Computed values

crystal  symmetry  case  theory  longitudinal modulus C_L as entered in AMSET [GPa]
AlSiTe  R-3m, no. 166  temperature: 300, carriers: electrons, doping: 19  strained cells' stresses (r2SCAN+D4)  59